Computed values

Within DFT-r2SCAN, rhombohedral HgSiO3 in R32, rhombohedral is found to have a hole mass (harmonic mean over directions) of 1.151 m_e. Within r2SCAN+rVV10, monoclinic AlB3N4 in C2/m, monoclinic (+1% biaxial strain parallel to (001), zero out-of-plane strain) is found to have a hole mass (harmonic mean over directions) of 1.302 m_e, an energy relative to the unstrained cell of 3.699 meV/atom and a mean in-plane stress, positive in tension of 6.516 GPa. Within GLLB-SC, moissanite-6H (SiC) is found to have a hole mass (harmonic mean over directions) of 0.618 m_e. In experiments on it, the hole mass is 1 m_e (6H, p-type, Hall measurements). Within DFT-PBEsol, Rb4SeS4 in P-43m is found to have a hole mass (harmonic mean over directions) of 6.949 m_e.